Computed values

DD-PBE0 on HSE06 geometries run on monoclinic HfO2 (space group P21/c), In on Hf's site next to Sn on Hf's site, charge 0, spin 1/2, about C1 symmetry, nucleus: In with 7 O at 2.10 to 2.38 Å, part of the defect, 2.22 Å from the atom with the most spin (remark: a lower, rearranged state exists; the isotropic part lacks core polarization) finished: indium-115 isotropic HFC constant = -62.9 MHz, axial hyperfine parameter b for indium-115 (with A∥ = a + 2b) = -1.63 MHz